Computed values

Mg4SiGeO8 [Pmc21] by PBE0 (remark: doubtful: it includes the strain energy of another functional's geometry) -> energy of mixing from Mg2SiO4 and Mg2GeO4 in the Pnma structure 3.390 meV/atom